DFT results

## monoclinic HfO2 (P21/c), S on O's site, on the O site with 3 Hf neighbours at a mean 2.08 Å, net spin 0 μB at charge +4 and 1 μB at charge +3, in a metastable form at charge +3
r²SCAN results
remark: it has rearranged away from the named sites; the same atoms are lower as another defect; one charge is never the lowest (negative U)
mass-weighted displacement ΔQ between the charge states (+4/+3): 5.34 amu^½ Å
largest displacement of an atom between the charge states (+4/+3): 0.58 Å

## Pd6/Cu(100), lowest-energy isomer identified, without surface reaction
GGA-PBEsol results
remark: the same calculation in r2SCAN+rVV10 missed its lab check; a larger cell may hold a lower, longer shape; rests on an intact structure that is metastable against reacting with the surface
energy to detach one atom as an isolated adatom: 0.59 eV

## amorphous Ga-Zn mixed oxide with a molar Ga-to-Zn ratio of 1:1, O atom (neighbours Ga at 1.82 Å (which has 3 O), Zn at 1.98 Å (4 O), Zn at 2.02 Å (5 O), Zn at 2.34 Å (5 O); 3.15 Å from the defect) at an O vacancy (charge +1; the missing O was bonded to 2 Ga and 1 Zn; nearest metals Ga at 1.8 Å, Zn at 2.2 Å, Ga at 2.9 Å, Zn at 2.9 Å and Ga at 3.2 Å)
r²SCAN results
remark: not checked against measurements; a learned potential made the glass; this form is never the stable one in HSE06
isotropic ¹⁷O hyperfine coupling: -43.7 MHz
principal ¹⁷O hyperfine value (smallest in size): -31.2 MHz
principal ¹⁷O hyperfine value (middle in size): -31.5 MHz
principal ¹⁷O hyperfine value (largest in size): -68.5 MHz

## α-cristobalite SiO2(101) with 4.9 Si-H per nm², band of the bend of SiH bonded to three O (mixed with the motion of the slab's own bonds; 16 modes per cell), in-plane cell area of 1.6 nm²
GGA-PBEsol results
remark: not checked against measurements
infrared intensity (per cell, field normal to the surface): 48 km/mol

## uncovered Mo(110) surface, etch step CF4(g) → CF3 (on 3 Mo) + F (on 3 Mo) (CF4 breaking its C-F bond), surface area of 1.12 nm² per cell
rev-vdW-DF2//r2SCAN+rVV10 results
remark: not checked against measurements
activation barrier (from the adsorbed state): 1.04 eV
transition-state energy (relative to the separated reactants): 0.91 eV
reverse barrier: 2.85 eV
overall barrier (largest rise from any state to a later one): 1.04 eV

## low-density non-crystalline InGaZnO$_4$ (mass density 5.24 g/cm³), O atom (bonded to 1 Ga and 3 Zn; 2.97 Å from the defect) at an O vacancy holding one H (charge -1; as H on metal; the missing O was bonded to 2 Ga and 1 Zn; nearest metals Ga at 1.8 Å, Ga at 1.9 Å, Zn at 2.4 Å, Zn at 3.1 Å and Zn at 3.3 Å)
LAK on r2SCAN geometries results
remark: such values missed their lab check; a learned potential made the glass; metals trap two of the electrons, and in HSE06 such forms are almost never as stable as charge +1
quadrupole coupling C_Q of ¹⁷O: 2.09 MHz

## Ru (0001), bare, reaction Ta(NMe2)5 → C10H29N5Ta* + H* (by C-H scission; Ta(NMe2)5 = pentakis(dimethylamido)tantalum) at a full inhibitor layer of butanethiol (bound by BuSH → C4H9S* + ½ H2; 5.7 per nm²), less one molecule per cell,, 1.57 nm² slab cell, gas phase at 10 Pa
transition-state theory on rev-vdW-DF2//r2SCAN+rVV10 results
remark: not checked against measurements; from a constrained structure, not a true saddle; the final products' energy is unknown; with estimated vibrations
log10 of the net rate per site in s⁻¹, ignoring competing reactions (150 °C): -53.6
log10 of the net rate per site in s⁻¹, ignoring competing reactions (250 °C): -44.6
log10 of the net rate per site in s⁻¹, ignoring competing reactions (350 °C): -38.4

## Ga dangling bond (backed by three N) with added F near the interface of SiO2 on the polar faces of GaN, interface 1 (SiO$_2$ on Ga-polar GaN(0001)), 0.7 Å into the GaN
HSE results
remark: one site in one model
net spin moment (charge state 0): 0.00 μB
length of the F atom's shortest bond, to Ga (charge state 0): 1.76 Å
intrinsic atomic orbital (IAO) charge of the F atom (charge state 0): -0.53 e

## F/Si(100)-(2×1) (1 ML, one F per dimer atom), C atom (in C3H9Si; bonded to 3 H and Si; one of 3 alike) of reacted SiHMe3 (split into C3H9FSi (with F from the slab, with no bond to the surface) and H (on Si)), surface coverage 0.85 nm⁻²
r2SCAN on r2SCAN+rVV10 geometries results
remark: other products may be lower
Bader charge of C (ground state): -0.73 e
Bader charge of C (with the core hole, counting its charge): -1.40 e
adsorbate's gain of Bader electrons with the core hole (which overstates the charge transfer): 0.06
range of the initial-state C 1s shifts over the like atoms (highest less lowest): 0.17 eV

## low-k organosilicate glass (SiCOH) with a 1:1 CH3:Si ratio (Si$_{22}$C$_{22}$O$_{33}$H$_{66}$ supercell), reaction Si-O + H2O → Si-OH + H-O of one molecule with one Si-O bond, at one 1.65 Å bond picked for a low transition state and for a low product, with the attacked Si bonded to 3 O and 1 C, and the leaving O to 2 Si at an angle of 128° to the bond, at the transition state
r2SCAN+rVV10 results
remark: the glass is a bond-switching model
Bader charge of the attacked Si: 3.14 e
Bader charge of the leaving O: -1.55 e
Bader charge of the molecule's O: -1.43 e
Bader charge of the transferred H: 0.66 e

## bilayer SnSe$_2$ (parallel, AbC BcA stacking), sites labeled bottom to top, uppercase for anions and lowercase for cations
r2SCAN+rVV10 results
remark: not checked against measurements
valence band maximum relative to the vacuum above (at 0.29 of the way from Γ to M): -6.305 eV
share of the valence band maximum on layer 1 from the bottom: 50 %
share of the valence band maximum on layer 2 from the bottom: 50 %
conduction band minimum relative to the vacuum above (at M): -5.461 eV
share of the conduction band minimum on layer 1 from the bottom: 50 %
share of the conduction band minimum on layer 2 from the bottom: 50 %

## Ir(111), with a quarter layer of O in fcc hollows (2×2), O atom (in C5MoO5; bonded to C and Mo; one of 2 alike) of reacted Mo(CO)6 (split into C5MoO5 (on Ir and O) and CO (on Ir)), coverage 0.98 per nm²
PBEsol ΔSCF on r2SCAN+rVV10 geometries results
remark: not checked against measurements; other products may be lower
core-level O 1s binding-energy shift (relative to O bonded to C in gaseous hexacarbonylmolybdenum, after adding the adsorbate-free surface's work function): -2.95 eV

## AlHF adspecies on the Al termination of RuAl(100)
rev-vdW-DF2 results
net Bader charge on the adsorbate: -1.01 e
work function change on adsorption (one adsorbate per 1.07 nm²): 0.56 eV
highest harmonic wavenumber of the adsorbate: 1251 cm-1

## bare (110)-oriented tungsten surface, O atom (bonded to C, and to W of the surface) of intact adsorbed tricarbonyl(2,3-dimethylbutadiene)ruthenium, surface coverage 0.88 nm⁻²
r2SCAN ΔSCF on r2SCAN+rVV10 geometries results
remark: not checked against measurements; at best metastable, as a reacted form is lower
core-level O 1s binding-energy shift (relative to O bonded to C in gaseous Ru(dmbd)(CO)3, after adding the adsorbate-free surface's work function): -3.52 eV
initial-state part of the O 1s shift (relative to O bonded to C in gaseous Ru(dmbd)(CO)3, after adding the adsorbate-free surface's work function): -0.52 eV
final-state (screening) part of the O 1s shift (relative to O bonded to C in gaseous Ru(dmbd)(CO)3, after adding the adsorbate-free surface's work function): -3.00 eV

## In$_3$S$_4$ (No. 227), DFT-r2SCAN optimised crystal structure
HSE06 + Boltzmann transport with a constant mean free path results
remark: not checked against measurements
transverse orbital magnetoresistance Δρ/ρ (averaged over three axes, with field times mean free path at 100 T nm): 0.27 %
transverse orbital magnetoresistance Δρ/ρ (averaged over three axes, with field times mean free path at 1000 T nm): 12 %
longitudinal orbital magnetoresistance Δρ/ρ (averaged over three axes, with field times mean free path at 100 T nm): 0.25 %
longitudinal orbital magnetoresistance Δρ/ρ (averaged over three axes, with field times mean free path at 1000 T nm): 9.1 %

## bixbyite In2O3 (Ia-3), S on O's site, net spin 1 μB at charge +1 and 0 μB at charge 0
HISS results
remark: one charge is never the lowest (negative U); the host also self-traps holes; such barriers missed their lab check, and real ones can be far lower
Marcus capture barrier (hole capture at charge 0): 0.00 eV